Simulation summary

We ran r²SCAN+rVV10 on a (0001) slab of trigonal YbBe$_{2}$P$_{2}$ (P$\bar{3}$m1) and found that its surface energy σ is 0.85 J/m^2.

We ran r²SCAN+rVV10 on the (110) surface of Cu2In2Te3S (C2) and found that its surface energy σ is 0.50 J/m^2.

We ran r²SCAN+rVV10 on a (10$\bar{1}$5) slab of trigonal MgAs$_{2}$Cl$_{2}$ (P$\bar{3}$m1) and found that its surface energy σ is 0.46 J/m^2.

When a (110) slab of tetragonal LiAgAl$_{2}$Se$_{4}$ (I$\bar{4}$) is calculated with r²SCAN+rVV10, the surface energy σ is 0.60 J/m^2.

When the (101) surface of TiTaO3N (P212121) is calculated with DFT (r2SCAN), the surface energy σ is 1.34 J/m^2.

We ran DFT (r2SCAN) on a (2$\bar{1}$$\bar{1}$2) slab of trigonal CaAs$_{2}$O$_{6}$ (P$\bar{3}$1m) and found that its surface energy σ is 0.98 J/m^2.

We ran DFT (r2SCAN) on a (100) slab of monoclinic KNaTa$_{2}$Si$_{4}$O$_{14}$ (Pc) and found that its surface energy σ is 0.56 J/m^2.

We ran r²SCAN+U on a (10$\bar{2}$) slab of monoclinic MnRh$_{2}$O$_{4}$ (P2/m) and found that its surface energy σ is 1.07 J/m^2.